Computed values

PtTa(110) (P4/nmm, tetragonal), 14.2 Å thick layer | HSE12s (remark: doubtful: it includes the strain energy of another functional's geometry) | surface energy 2.30 J/m2
CaN6Y3Zr2(100) (C2/m, monoclinic), 14.2 Å thick layer | PET-OMAD-S (machine-learned potential) | surface energy 1.27 J/m2
Ca2CuF8(100) (C2/m, monoclinic), 4.4 Å thick layer | PBEsol+D3(BJ) (remark: doubtful: it includes the strain energy of another functional's geometry) | surface energy 0.81 J/m2
AsAu2Ba2Sn(11-20) (P-6m2, hexagonal), 9.2 Å thick layer | TM (remark: doubtful: it includes the strain energy of another functional's geometry) | surface energy 0.77 J/m2
Ag2CuPS4 (I-4), (100) surface, 11.1 Å film | PBEsol | surface energy 0.42 J/m2
LuPdAl (P-62m), (10-10) surface, 6.2 Å film | r2SCAN+rVV10 | surface energy 1.86 J/m2
Ca2CuO3(100) (Immm, orthorhombic), 9.7 Å thick layer | SevenNet-0 (machine-learned potential) | surface energy 1.20 J/m2
BaEu2NiO5 (Immm), (100) surface, 5.7 Å film | PBEsol | surface energy 1.24 J/m2